DFT results

Calculations on the potassium barium bromide K$_{2}$Ba$_{3}$Br$_{8}$ (Cmmm) with HSE06 yield a computed energy band gap of 5.14 eV.

Calculations on the copper gallium titanium selenide CuGaTiSe$_{3}$ (Cmcm) with r2SCAN yield an enthalpy of formation of -0.71 eV/atom.

With r²SCAN+rVV10, we obtain for the francium cerium selenide FrCeSe$_{2}$ (R$\bar{3}$m) a density of states effective mass for electrons of 4.0 m₀, a N$_{C}$ (300 K) of 2e+20 cm⁻³, a spacing of the two lowest conduction bands in the spin channel of the CBM of 0.00 eV, a density of states effective mass of holes of 26 m₀, a valence band effective density of states N$_{v}$ at 300 K of 3.2e+21 cm⁻³ and an energy separation to the next valence band of the same spin of 1.53 eV.

With r2SCAN, we obtain for SrAu10Zn2 (Fmmm) a DOS at E$_{F}$ of 0.27 per eV per atom.